Formula; Symmetry; Case; Functional; Result
cubic SrBaGe2O6; Fm-3m, #225; -; DFT (r2SCAN); lowest zone-centre optic mode frequency (negative when imaginary) 119.4 1/cm
rhombohedral HfSi5C6; R3, #146; (0001) biaxial strain, ε = +1.5%; DFT (PBEsol); "lowest zone-centre optic mode frequency (negative when imaginary) 118.2 1/cm; relative permittivity ε_r (electronic contribution, averaged over directions) 8.815; long-wavelength refractive index n_∞ averaged over polarisation directions 2.969; birefringence (n_e − n_o) 0.084"